Computed values

r2SCAN predicts that the neutral point defect V(F) in tetragonal LaRhPF (P4/nmm, tetragonal) (32-site supercell) has an average outward breathing displacement of the defect's nearest neighbours of 0.008 angstrom and a largest host-atom relaxation distance of 0.090 angstrom.

r2SCAN predicts that the neutral point defect V(S) in hexagonal Zr₄C₂SbS (P6̄m2, hexagonal) (32-site supercell) has an average outward breathing displacement of the defect's nearest neighbours of 0.004 angstrom and a largest host-atom relaxation distance of 0.034 angstrom.

PBEsol gives the neutral point defect In(As) (site 2 of 3) in triclinic In₆As₅Sb (P1̄, triclinic) (24-site supercell) an average outward breathing displacement of the defect's nearest neighbours of 0.194 angstrom and a largest host-atom relaxation distance of 0.231 angstrom.

r2SCAN gives the neutral point defect V(Hf) in orthorhombic Hf₂TiNi₄Ge₄ (Immm, orthorhombic) (33-site supercell) an average outward breathing displacement of the defect's nearest neighbours of -0.019 angstrom and a largest host-atom relaxation distance of 0.138 angstrom.

PBEsol predicts that the neutral point defect Al(Zr) (14-fold site) in hexagonal Zr₆FeAl₂ (P6̄2m, hexagonal) (27-site supercell) (remark: doubtful: the result may have an error that comes from the set-up or the analysis) has an average outward breathing displacement of the defect's nearest neighbours of 0.007 angstrom.

r2SCAN predicts that the neutral point defect Pt(Zr) in tetragonal ZrMnPt₂ (I4/mmm, tetragonal) (32-site supercell) has an average outward breathing displacement of the defect's nearest neighbours of -0.052 angstrom and a largest host-atom relaxation distance of 0.174 angstrom.

r2SCAN predicts that the neutral point defect Al(Au) in tetragonal BaAuAl₂Ge (I4mm, tetragonal) (25-site supercell) has an average outward breathing displacement of the defect's nearest neighbours of 0.023 angstrom and a largest host-atom relaxation distance of 0.062 angstrom.

r2SCAN gives the neutral point defect V(Cd) in orthorhombic Cd₂HgZnS₄ (Pmm2, orthorhombic) (32-site supercell) an average outward breathing displacement of the defect's nearest neighbours of -0.146 angstrom and a largest host-atom relaxation distance of 0.207 angstrom.